Calculated properties

r²SCAN+rVV10 gives Co_5 supported on non-terminated Si(100) with a p(2×2) buckled-dimer structure (unreacted with the surface) (remark: this method missed its lab check; an atom lies within the surface; rests on an intact structure that is metastable against reacting with the surface; its magnetic state differs between methods; the flat form isn't level) an energy of the heaped or upright form less the flat-lying form of -0.21 eV.
CCSD(T)//PBE0-D3(BJ) gives the gas-phase reaction Ta(OMe)5 + SiH4 → TaH(OMe)4 + SiH3(OMe) (remark: not checked against measurements; the saddle lies below the separated products) an enthalpy of activation, ΔH‡, at T = 298 K for a single step, with separated reactants as the zero of enthalpy of 27.3 kJ mol⁻¹.